{"formula": "Co1 Si2", "sg": "Fm3̄m", "case": "Fe on the Co site, rich limits set by the pure elements or spontaneous vacancies, ignoring other compounds", "xc": "RPBE on r²SCAN geometries", "remark": "not checked against measurements", "defect formation energy of dissolved Fe, Co-rich chemical potentials, bulk Fe reference [eV]": 0.66, "defect formation energy of dissolved Fe, Si-rich chemical potentials, bulk Fe reference [eV]": -0.58}
{"formula": "α-AlF3(01-12) at its fivefold site", "case": "ligand transfer F* + HCl → Cl* + HF, which hands Cl to a top Al atom (originally bonded to 5 F), 1.92 nm² cell", "xc": "ωB97M-V//r²SCAN+rVV10", "remark": "not checked against measurements", "most strongly bound state energy found, relative to the isolated reactants [eV]": -1.19}
{"formula": "amorphous In-Ga-Zn oxide (In:Ga:Zn = 3:2:1)", "case": "O atom (neighbours Ga at 1.89 Å (which has 5 O), In at 2.06 Å (5 O), In at 2.20 Å (5 O); 2.24 Å from the defect) at an O vacancy holding one H (charge -1; as H on metal; the missing O was bonded to 2 In and 1 Ga; nearest metals Ga at 1.9 Å, In at 2.3 Å, In at 2.3 Å, In at 3.3 Å and In at 3.5 Å)", "xc": "HSE06 on r²SCAN geometries", "remark": "such values missed their lab check; a learned potential made the glass; it may ionize in a larger cell; metals trap two of the electrons, and in HSE06 such forms are almost never as stable as charge +1", "C_Q(¹⁷O) [MHz]": -3.99, "EFG tensor asymmetry": 0.86}
{"formula": "diamond (Fd-3m) with 1.56% of the C atoms replaced by Sb (2.8×10²¹ cm⁻³)", "case": "periodic array of neutral dopants, at the undoped r2SCAN lattice, no spin-orbit coupling", "xc": "HSE06 on r²SCAN geometries", "remark": "this method missed its lab check", "computed shift in bandgap energy from the undoped to the doped crystal (host-like band edges) [eV]": -0.408}
{"formula": "amorphous oxide of In and Ga in the atomic ratio 1:1", "case": "Ga atom (with a share of the trapped electrons; neighbours O at 1.91, 1.92 and 1.94 Å; nearest metal In at 2.69 Å; 1.72 Å from the defect) at an O vacancy holding one H (charge -1; as H on metal; the missing O was bonded to 3 In and 1 Ga; nearest metals In at 1.6 Å, Ga at 1.7 Å, In at 2.4 Å, In at 2.4 Å and Ga at 3.6 Å)", "xc": "r²SCAN ΔSCF", "remark": "not checked against measurements; a learned potential made the glass; metals trap two of the electrons, and in HSE06 such forms are almost never as stable as charge +1; without the cell's charged background, about 0.2 eV higher per unit of positive charge", "ΔBE(Ga 2p) relative to the Ga mean in the defect-free film [eV]": 0.18}
{"formula": "HfO₂ on (001)-oriented Si", "case": "Hf atom (bonded to 6 O at 1.98 to 2.21 Å; 2.1 Å from the defect's centre; 6.8 Å into the amorphous HfO2 from the interface) at an O vacancy (charge +2; 6.6 Å into the amorphous HfO2 from the interface) in a stack", "xc": "r²SCAN ΔSCF on HSE06 geometries", "remark": "atoms' shifts narrowly missed their lab check; one small model of the interface; a final state kept from drawing electrons into an empty level; the frozen core made Hf's shifts 21% too large in test molecules", "XPS binding-energy shift of Hf 4f from the same atom's defect-free value [eV]": 0.67}
{"formula": "beta-Si₃N₄", "case": "pair made of Al on the Si site and Ti on the Si site, charge 0, spin 1/2, about C1 symmetry, nucleus: N with 2 Si at 1.77 Å and 1 Al at 1.90 Å, with the most spin", "xc": "PBEsol on HSE06 geometries", "a_iso(¹⁴N) [MHz]": 11.4, "axial part b of the ¹⁴N hyperfine interaction (A∥ = a_iso + 2b) [MHz]": 21.2, "CQ(¹⁴N) [MHz]": 1.74, "spin density integrated over the atom's Voronoi cell [electrons]": 0.434}
{"formula": "HfO₂ in the polar orthorhombic Pca2_1 structure with N substituted on 1.56% and H on 1.56% of the anion sites", "case": "stress-free, Hf32O62NH cell, lowest unconstrained path found for polarization reversal in 32 formula units", "xc": "r²SCAN+rVV10", "volume per cation site (TS) [Å3]": 32.90, "computed VBM–CBM gap (at the transition state) [eV]": 4.42}